Computed values

* LaY4 in R-3m, (0001) surface, 14.4 Å film: MACE-MPA-0 (machine-learned potential) E_surf 0.11 J/m^2
* YPt2Cu2 in I4/mmm, (100) surface, 7.5 Å film: DFT-PBEsol E_surf 1.61 J/m^2
* Fe8Al3(10-11) surface in R-3m, No. 166, 3.4 Å thick film: DFT-r2SCAN (remark: doubtful: it includes the strain energy of another functional's geometry) E_surf 2.37 J/m^2
* PbAl2ZrO6(10-10) surface in P-3m1, No. 164, 11.9 Å thick film: r²SCAN+rVV10 E_surf -0.10 J/m^2
* AuSn2Sb(10-10) surface in R-3m, No. 166, 4.8 Å thick film: MACE-MPA-0 (machine-learned potential) E_surf 0.29 J/m^2
* Ga3Al2P4Sb(11-20) surface in R3m, No. 160, 3.9 Å thick film: r²SCAN+SOC (remark: doubtful: it includes the strain energy of another functional's geometry) E_surf 0.61 J/m^2
* MgS2(001) surface in Pa-3, No. 205, 12.1 Å thick film: DFT-PBEsol E_surf 0.47 J/m^2
* Pd8Si2S in C2/m, (110) surface, 11.5 Å film: DFT-PBEsol E_surf 1.62 J/m^2
* Fe2IrRh6(001) surface in C2/m, No. 12, 19.3 Å thick film: r²SCAN+rVV10 (remark: doubtful: it includes the strain energy of another functional's geometry) E_surf 2.59 J/m^2
* LaLu2AlO6 in Pmn21, (110) surface, 9.3 Å film: DFT-r2SCAN E_surf 0.76 J/m^2
* RbCdGeAs2(001) surface in P-1, No. 2, 12.2 Å thick film: HISS (remark: doubtful: it includes the strain energy of another functional's geometry) E_surf 0.57 J/m^2
* Ca3Pd2Au7(100) surface in C2/m, No. 12, 4.5 Å thick film: DFT-PBEsol E_surf 1.02 J/m^2